Simulation summary

DFT-PBEsol predicts that Sn3CSi8 in C222 has a mass density of 3.946 g/cm^3, an average nearest-neighbor distance of 2.247 Å, a lattice parameter a of 5.513 Å, a cell parameter along the b axis of 16.32 Å, a lattice parameter c of 5.545 Å and an average distance from Sn to its 4 nearest neighbors of 2.571 Å. DFT-PBE predicts that SbCrO$_3$ in R32, rhombohedral has a mass density of 5.865 g/cm^3, an average nearest-neighbor distance of 2.087 Å, a lattice parameter a of 5.518 Å, a lattice parameter c of 14.29 Å and an average distance from Sb to its 6 nearest neighbors of 2.316 Å.